Calculated properties

At the DFT-r2SCAN level, Bi2 O2 S3 Sr2 in C2/m shows an energy of formation of -1.7 eV/atom. According to optB86b-vdW, Br1 K1 O47 Ru11 in P1 has an energy of formation of -0.7 eV/atom. At the DFT-r2SCAN level, MgCdAs4 in F222 shows an energy of formation of -0.3 eV/atom. According to r2SCAN+rVV10, KGeSi2As3 in C2/m has an energy of formation of -0.3 eV/atom.